Calculated properties

With transition-state theory on r2SCAN+rVV10 (no better than guessing on published processes), we obtain for the initial uptake of SiH2I2 with no inhibitor on Si(100)-(2×1), with one H on each dimer atom versus amorphous Si3N4 with 4.3 NH2 and 4.3 NH per nm² (precursor pressure of 10 Pa) (remark: this method missed its lab check on sticking probabilities; first steps on ideal surfaces, not a film's selectivity; one patch of a glass that a learned potential made; the limits are for a further step that takes 1 s or no time; the slab has a lower form; this approach missed its lab check on selectivity; uptake on H-terminated Si is rough) a lower limit of log10 of the uptake rate on H-terminated Si over that on Si3N4 (250 °C) of -15.0, a lower limit of log10 of the uptake rate on H-terminated Si over that on Si3N4 (400 °C) of -11.2, a lower limit of log10 of the uptake rate on H-terminated Si over that on Si3N4 (550 °C) of -8.8, a upper limit of log10 of the uptake rate on H-terminated Si over that on Si3N4 (250 °C) of -13.2, a upper limit of log10 of the uptake rate on H-terminated Si over that on Si3N4 (400 °C) of -9.8 and a upper limit of log10 of the uptake rate on H-terminated Si over that on Si3N4 (550 °C) of -7.6.